Simulation summary

trigonal Ga₂InY₃N₆ in P3m1 | optB88-vdW | hole mass (harmonic mean over directions): 0.660 m_e
monoclinic SnSi₅Ge₆ in Cm | PBEsol (remark: doubtful: the gap is so narrow that the bands may be inverted) | hole mass (harmonic mean over directions): 0.120 m_e
ZrPtGe in F-43m | LDA | hole mass (harmonic mean over directions): 0.404 m_e | shear modulus (Hill average): 67.46 GPa | Young's modulus (Hill average): 178.4 GPa | elastic constant C11: 234.7 GPa | elastic constant C12: 134.0 GPa
monoclinic Sn₂SiGe₃N₈ in Cm | GLLB-SC (remark: doubtful) | hole mass (harmonic mean over directions): 0.934 m_e
orthorhombic GaAlIn₆Te₈ in Amm2 | rSCAN | hole mass (harmonic mean over directions): 0.370 m_e
Sn2SSe3, sheet | r²SCAN | hole mass (harmonic mean over directions): 0.433 m_e
GeMoAs2F4 in Amm2 | mBJ | hole mass (harmonic mean over directions): 1.259 m_e
trigonal Ga₂PAs in P3m1, cell parameters taken from Al₂PAs | GLLB-SC | hole mass (harmonic mean over directions): 0.197 m_e
monoclinic SnZn₂GeN₄ in Pc | PBEsol | hole mass (harmonic mean over directions): 0.303 m_e | shear modulus (Hill average): 79.37 GPa | Young's modulus (Hill average): 204.5 GPa | Poisson's ratio (Hill average): 0.288 | longitudinal speed of sound in a polycrystal: 6.477 km/s
hexagonal Al₂SeS in P-6m2 | PBE+D3(BJ) | hole mass (harmonic mean over directions): 0.509 m_e | shear modulus (Hill average): 19.76 GPa | Young's modulus (Hill average): 49.32 GPa | elastic constant C11: 102.2 GPa | elastic constant C12: 27.65 GPa
KLaTi2O6 in Amm2, +2% uniaxial strain along [100] | PBEsol (remark: doubtful) | hole mass (harmonic mean over directions): 1.155 m_e
cubic ZnO (zinc oxide) in F-43m, under +1.8% shear between [001] and [110] | PBE | hole mass (harmonic mean over directions): 0.390 m_e [observed: unstrained ZnO (wurtzite, P63mc): hole mass 0.59 m_e (single value)]
orthorhombic Sn₂ZrSr₃O₉ in Pmm2 | r²SCAN (remark: doubtful) | hole mass (harmonic mean over directions): 1.685 m_e | shear modulus (Hill average): 99.77 GPa | Young's modulus (Hill average): 249.3 GPa | Poisson's ratio (Hill average): 0.249 | longitudinal speed of sound in a polycrystal: 7.088 km/s
triclinic MnCuO₂ in P-1 | LAK (remark: doubtful) | hole mass (harmonic mean over directions): 2.464 m_e
β-quartz GeO2 in P6222, at 12 GPa | optB88-vdW | hole mass (harmonic mean over directions): 2.342 m_e
monoclinic TiZrHf₂O₈ in P2/m | PBEsol | hole mass (harmonic mean over directions): 1.989 m_e
tetragonal SiO₂ (silica) in I4₁/amd | LDA (remark: doubtful) | hole mass (harmonic mean over directions): 2.397 m_e
rhombohedral Sn₂CdMgO₆ in R3 | PBEsol | hole mass (harmonic mean over directions): 2.162 m_e
ScInAl2O6 in P-3m1 | revPBE | hole mass (harmonic mean over directions): 1.637 m_e
tetragonal AgLi₅O₂S in P4/mmm, under uniaxial strain of -0.75% in the [100] direction | r²SCAN | hole mass (harmonic mean over directions): 1.164 m_e
orthorhombic SnTiBa₂O₆ in Pmm2 | PBE (remark: doubtful) | hole mass (harmonic mean over directions): 1.143 m_e
trigonal BePbS₂ in P3m1 | r²SCAN (remark: doubtful) | hole mass (harmonic mean over directions): 0.572 m_e
CdPbTe2 in P-4m2 | LDA | hole mass (harmonic mean over directions): 0.510 m_e
monoclinic Al₄Ba₂AsP₃ in P2₁, under uniaxial strain of -0.5% in the [100] direction | PBE | hole mass (harmonic mean over directions): 0.678 m_e | energy relative to the unstrained cell: 0.110 meV/atom | uniaxial stress, positive in tension: -0.280 GPa
rhombohedral Zn₄MgS₃Se₂ in R3m, -1.6% biaxial strain parallel to (0001) | PBEsol | hole mass (harmonic mean over directions): 0.356 m_e | energy relative to the unstrained cell: 4.867 meV/atom | mean in-plane stress, positive in tension: -2.201 GPa
monoclinic GaCuBr₄ in P2/m | PBE+D3(BJ) (remark: doubtful: the gap is so narrow that the bands may be inverted) | hole mass (harmonic mean over directions): 1.919 m_e
orthorhombic Al₄Bi₂O₉ in Pbam, -2% biaxial strain parallel to (001) | PBE | hole mass (harmonic mean over directions): 2.060 m_e | energy relative to the unstrained cell: 7.194 meV/atom | mean in-plane stress, positive in tension: -4.784 GPa
Mg4CaO5 in Immm | PBE | hole mass (harmonic mean over directions): 0.835 m_e
MgCd2HgTe4 in Cm | PBEsol | hole mass (harmonic mean over directions): 0.156 m_e
orthorhombic CdSSe₄ in Pmn2₁ | MS2 | hole mass (harmonic mean over directions): 0.711 m_e
rhombohedral SnGe₄STe₄ in R3m | rev-vdW-DF2 (remark: doubtful) | hole mass (harmonic mean over directions): 0.187 m_e
monoclinic In₄TeSe₂S in Cm | PBE | hole mass (harmonic mean over directions): 0.319 m_e